Calculated properties

Calculations on a phosphorus atom occupying a selenium lattice site (PSe) (site 1 of 8) in trigonal Ta$_{2}$WMoSe$_{8}$ (tantalum tungsten molybdenum selenide) (P3m1, trigonal) (on 1 of 24 sublattice sites) with HSE06+D3(BJ) yield a density of states within about 0.4 eV of the Fermi level of 0.279 states/eV per atom.
With r2SCAN+rVV10, we obtain for the (10$\bar{1}$0) facet of trigonal KRhSe$_{2}$ (potassium rhodium selenide) (P$\bar{3}$m1, trigonal) (9.9 Å slab) a surface energy of 0.68 J/m2.
Calculations on tetragonal MgBePb$_{2}$As$_{4}$ (magnesium beryllium lead arsenide) (I$\bar{4}$, tetragonal) with PBE0 yield a volume of 25.8 Å³/atom.
With HSE12s, we obtain for a (100) film of Ni2AuZn (about 8 Å thick (on the ordered crystal's own axes), with Cu for the outermost Au) (remark: doubtful: the cells may be in different spin or electronic states, so their differences needn't come from the stated change) a work function of 4.48 eV.
With DFT-LDA, we obtain for the (010) facet of orthorhombic CrGa$_{2}$Sb$_{2}$ (chromium gallium antimonide) (Ibam, orthorhombic) (11.7 Å slab) a density of states within about 0.2 eV of the Fermi level of 0.179 states/eV per atom and a largest spin moment on one atom of 2.026 μB.
Calculations on substitutional rhenium (RePd) in face-centered cubic palladium (Re doping level: 12.5%) with WC (remark: doubtful) yield a net spin moment of the cell of 0.002 μB.
With DFT (r2SCAN), we obtain for orthorhombic As1 Ba2 Na3 Sb2 Sr1 (Amm2, orthorhombic) a hole mass (harmonic mean over directions) of 0.307 m_e and an energy of mixing from Na3Ba3AsSb2 and Na3Sr3AsSb2 in the P-62m structure of 1.474 meV/atom.
With revTPSS, we obtain for the (100) surface of stishovite (SiO2) (P42/mnm) (10.5 Å film) an electron affinity of 3.60 eV. When SiO2 (amorphous) is measured, the electron affinity is 0.9 eV (298 K).
With DFT (r2SCAN), we obtain for RhCo4 (R-3m) a density of states within about 0.2 eV of the Fermi level of 0.878 states/eV per atom, a spin polarisation near the Fermi level of -67.12 % and a largest spin moment on one atom of 2.043 μB.
With DFT (r2SCAN), we obtain for a neutral Mg vacancy (site 1 of 3) in Mg3CdZn2Se6 (Cm) (36-atom cell) a mean outward shift of the defect site's first shell of neighbours of -0.059 Å and a largest shift of a host atom of 0.091 Å.
With rVV10, we obtain for a free-standing 2D crystal of monoclinic F1 I2 K1 Sn1 (P2$_{1}$/m, monoclinic) (layer count 2) a cleavage energy of 0.33 J/m2.
Calculations on a silver atom occupying a platinum lattice site (AgPt) in alpha-diplatinum silicide (on 1 of 16 sublattice sites) with DFT (PBEsol) yield a substitution energy of 1.65 eV.